First-principles data

O vacancy close to the GaN(1-100)/SiO$_2$ interface (at a depth of 5.4 Å in amorphous SiO$_2$ from interface 2, 2-fold coordinated by Si) was studied in HISS (remark: one site in one model; a metastable level in HSE06; the same calculation in HSE06 missed its lab check), where its transition level above valence band of GaN (+2/+1) equals 1.33 eV and its transition level above valence band of GaN (+1/0) equals 0.69 eV.
One impact of a neutral 25 eV H atom on bare Si(100), with buckled dimers (p(2×2)) (incident along the normal, aimed at a point 0.1 Å from the highest Si atom, on a line that passes 0.10 Å from Si at the top and 1.82 Å from Si 1.4 Å below the top, slab at 0 K, at the moment of the greatest force on the projectile) was studied in RPBE on r²SCAN geometries (remark: not checked against measurements; the pseudopotentials make the closest collision's repulsion too low; one trajectory, not a mean), where its potential energy (relative to the slab at rest and the projectile far away) equals 24.07 eV.
oxygen interstitial defect in amorphous In-Ga-Zn oxide of metal composition In:Ga:Zn = 2:1:1 (peroxide-type site, coordination in charge state 0: O_a (Ga 2.09 Å, In 2.29 Å), O_b (In 2.18 Å, In 2.19 Å)) was studied in HISS (remark: a learned potential made the glass; not checked against measurements, and a related check on crystals missed; one site in one model), where its transition level below conduction band (0/-2) equals 1.30 eV and its transition level above valence band (0/-2) equals 1.95 eV.
The reaction [C2H3O2]* + RuCp2 → C5H5* + [C2H3O2]Ru(C5H5) (RuCp2 = bis(cyclopentadienyl)ruthenium) at a full inhibitor layer of acetic acid (bound by AcOH + OH* → C2H3O2* + H2O; 0.7 per nm²) on model SiOCH: methylated a-SiO$_2$, 2.8 Si-CH$_3$ nm⁻², 1.4 OH nm⁻² (at a gas pressure of 10 Pa, in a 1.45 nm² simulation cell) was studied in transition-state theory on optB88-vdW//r²SCAN+rVV10 (remark: not checked against measurements; a higher saddle may lie on the way; from a constrained structure, not a true saddle; one patch of a glass that a learned potential made; the slab may have a lower form; with estimated vibrations), where its log10 of the rate constant of the reaction from the adsorbed state in s⁻¹ (250 °C) equals -20.9.
Within rev-vdW-DF2//r²SCAN+rVV10, the reaction MoCp2H2 → MoH2(C5H5)* + C5H5* (MoCp2H2 = bis(cyclopentadienyl)dihydridomolybdenum) on clean Cu(111) surface (supercell area of 0.88 nm²) (remark: r2SCAN+rVV10 missed its lab check on barriers; a higher saddle may lie on the way; the saddle covers only part of the step) is found to have an activation barrier (from the adsorbed state) of 1.09 eV and a transition-state energy (relative to the separated reactants) of 0.00 eV.
Within ωB97M-V//ωB97X-D3(BJ), the gas-phase abstraction MoH2Cp2 + O → MoHCp2 + OH (remark: this method missed its lab check on activation energies) is found to have an activation enthalpy at 298 K (from separated reactants, triplet path) of -116.5 kJ/mol.
a single Ru interstitial in amorphous SiO$_2$ containing one OH group for every six Si atoms (q = 0, average of the lowest-energy sites of the cells) was studied in DFT-r2SCAN (remark: not checked against measurements; the glass is a bond-switching model), where its solution energy (against bulk Ru) equals 4.12 eV and its solution energy (against a free Ru atom) equals -2.15 eV.
Within r²SCAN+rVV10, an F atom (bonded to Si, and to Ga of the surface) of intact adsorbed SiF4 on bare amorphous InGaZnO4 (coverage 0.86 per nm²) (remark: one small patch, and a learned potential made the glass) is found to have a bond length F-Si of 1.72 Å, a bond length F-Ga (to the surface) of 2.10 Å and a height above the adsorbate-free surface's top heavy atom of -0.1 Å.
the gas-phase abstraction Ru(PhEt)(chd) + H → Ru(cyclo[C(CH2CH2)CHCHCHCHCH])(chd) + H2 (PhEt: ethylbenzene, chd: 1,3-cyclohexadiene) was studied in ωB97M-V//ωB97X-D3(BJ) (remark: this method missed its lab check on activation energies), where its activation enthalpy at 298 K (from separated reactants, doublet path) equals 39.5 kJ/mol.
Within ωB97M(2)//PBE0-D3(BJ), the gas-phase reaction BH2Br → BH2 + Br (remark: not checked against measurements) is found to have a bond dissociation enthalpy at 298 K of 446.6 kJ/mol.
Within DFT-r2SCAN, Ga$_{N}$ in GaN (total spin moment of 1 μB in the -1 charge state and 0 μB in the -2 charge state) (remark: one charge would lose its carrier to a band; such energies were too low in their lab check) is found to have a vertical photoionization energy (electron release from charge -2) of 0.23 eV and a vertical emission energy if radiative (hole capture at charge -2) of 2.13 eV.
The F$_{i}$–V$_{Ge}$ center in Ge (total spin moment of 0 μB in the +1 charge state and 1 μB in the 0 charge state) was studied in DFT-HSE06 (remark: the carrier changes its orbital on the way; from an extrapolated curve; such barriers missed their lab check, and real ones can be far lower), where its classical capture barrier from the configuration-coordinate curves (electron capture at charge +1) equals 0.61 eV.
Within RPBE//rev-vdW-DF2, CH$_3$I* dissociation to CH$_3$* + I* over Si-terminated TiSi(210) (lattice constants b < c < a) (remark: not checked against measurements) is found to have a reaction energy (each species adsorbed separately) of -0.53 eV.
Substitutional Ge solute on the Ga site at a coherent (111) twin boundary in GaAs [F-43m] (rotation twin, q = +1) was studied in PBEsol on rescaled r²SCAN geometries (VASP) (remark: not checked against measurements; uncertain by about 0.005 eV from the potential step across the fault), where its segregation energy (on the site nearest the fault plane, negative if bound, from the side of the polar fault on which the guest's energy is lower) equals -0.009 eV and its segregation energy (on the lowest site near the fault, negative if bound, from the side of the polar fault on which the guest's energy is lower) equals -0.008 eV.
Fe-doped polar orthorhombic ZrO$_2$ (Pca2₁) with Fe on 6.25% of cation sites and charge-compensating vacancies on 1.56% of O sites (0 GPa, Zr$_{30}$Fe$_2$O$_{63}$ quasirandom supercell, single configuration) was studied in r²SCAN+rVV10, where its volume per cation site equals 33.72 Å³, its mean polar displacement of the anions from their fluorite sites equals 0.261 Å and its net spin moment of the cell (from a start with parallel spins) equals 10 μB.
H_i near the SiO$_2$/Si-strained Si$_{0.75}$Ge$_{0.25}$(110) interface (0.6 Å deep in Si$_{0.75}$Ge$_{0.25}$ from interface 2, bonded to 2 Si in the +1 charge state and to 1 Si in the -1 state) was studied in TASK (remark: one site in one model; the same calculation in HSE06 missed its lab check), where its transition level above valence band of Si0.75Ge0.25 (+1/-1) equals 0.20 eV.
Within r²SCAN+rVV10//rev-vdW-DF2, the Al(CH$_3$)$_3$F/Rh(111) adsorption system (remark: the same calculation in rev-vdW-DF2 missed its lab check; a bond is so stretched that an adsorbate may be little more than its pieces; a pose with a barely broken bond is lower; some starts fell apart, so it may be short-lived; the slab's lower magnetic state isn't used) is found to have a formation energy (against Al(s), CH4(g), HF(g) and H2(g)) of -0.46 eV.
Within PBE0-D3(BJ)//ωB97X-D3(BJ), the abstraction RhCl(CO)$_2$(g) + H(g) → Rh(CO)$_2$(g) + HCl(g) (remark: the same calculation in ωB97M-V missed its lab check on transition metals' reaction enthalpies) is found to have a reaction enthalpy at 298 K of -59.8 kJ/mol.
Within ωB97M-V//r²SCAN+rVV10, a full inhibitor layer of chlorotrimethylsilane (bound by SiMe3Cl + H* → SiC3H9* + HCl) on amorphous HfO$_2$ surface with an OH density of 6.7 nm⁻² (inhibitor coverage 2.5 nm⁻² (molecules), 1.19 nm² cell) (remark: r2SCAN+rVV10 missed its lab check on layers' densities and losses; one patch of a glass that a learned potential made) is found to have a mean reaction energy per molecule of -0.29 eV and a reaction energy of putting back the most weakly held molecule of -0.14 eV.
the reaction Ru(EtCp)2* → Ru(EtCp)* + (EtCp)* on Ru(0001) precovered with 5.0 H per nm² (1.59 nm² cell) was studied in r²SCAN+rVV10//rev-vdW-DF2 (remark: the same calculation in rev-vdW-DF2 missed its lab check on clean surfaces' barriers; the search may have missed a lower arrangement of the layer; a lower path, on which other bonds change too, may exist; the path may rise further; only an estimate, as no saddle converged), where its activation barrier from the adsorbed reactant equals 1.81 eV and its energy of the transition state relative to the gas-phase reactant equals 0.01 eV.
a substrate-free Hf$_{0.5}$Zr$_{0.5}$O$_2$ film with a thickness of 6 cation layers, cut parallel to the (001) plane of the polar Pca21 crystal (polar axis c, Hf and Zr in alternate planes, with 1 × (O replaced by N on the positive face and O replaced by F on the negative face) per 26 Å² cell) was studied in LDA on r²SCAN+rVV10 geometries (remark: not checked against measurements; rough, as the bare film leaves this phase), where its energy change from the bare film (per pair of charges put on the faces, taking up HF and NH3 and giving off H2O, negative if favorable) equals 1.504 eV.
Within binary-encounter-Bethe (BEB) theory on Hartree-Fock orbitals with an ωB97M-V threshold, gaseous YF2 (name: yttrium difluoride) (remark: not checked against measurements; Hartree-Fock's electronic state may differ from DFT's) is found to have an electron-impact ionization rate coefficient (Maxwellian electrons, kT = 2 eV) of 1.2e-15 m³/s, an electron-impact ionization rate coefficient (Maxwellian electrons, kT = 3 eV) of 4.7e-15 m³/s, an electron-impact ionization rate coefficient (Maxwellian electrons, kT = 5 eV) of 1.6e-14 m³/s and an electron-impact ionization rate coefficient (Maxwellian electrons, kT = 10 eV) of 5.4e-14 m³/s.
an asymmetric GB with boundary planes (-1 3 -1) and (-2 0 1) and misorientation angle 67° in C54-structured TiSi$_2$ (cell axes named in order of increasing length, a, b, c) was studied in LAK + Landauer transport (remark: the same calculation in r2SCAN missed its lab check on pure metals' clean boundaries; a form of nearly equal energy has another resistance), where its specific resistance equals 2.00 fΩ m², its mean electron reflection probability (incident from the (-1 3 -1) grain) equals 54.9 %, its mean electron reflection probability (incident from the (-2 0 1) grain) equals 57.9 % and its Landauer conductance per area equals 0.2824 ×10¹⁵ S/m².
Within ωB97M-V with measured sublimation enthalpies and rev-vdW-DF2's formation energy of the solid, the reaction NiCp2(g) + Si2H6(g) → NiSi2(s) + 2 CpH(g) + 2 H2(g) (remark: this method missed its lab check) is found to have a reaction enthalpy at 298 K of -2.31 eV.